{"compound": "tetragonal copper cobalt tin selenide (Cu2CoSnSe4)", "space_group": "I-42m", "method": "r2SCAN+rVV10", "maximum local spin moment [μB]": 2.292}